Compound  Case  Method  Remark  (+3/+2) charge transition level above the VBM of monolayer WS$_2$ [eV]  (+3/+1) charge transition level above the VBM of monolayer WS$_2$ [eV]  (+2/+1) charge transition level above the VBM of monolayer WS$_2$ [eV]
an O vacancy with added N near the interface of amorphous HfO2 on monolayer WS2  1.1 Å into the amorphous HfO2 from interface 1  r2SCAN+rVV10  one site in one model; one charge is only metastable; the defect moves or rebonds away from this site; the same calculation in HSE06 missed its lab check  -0.07  -0.09  -0.12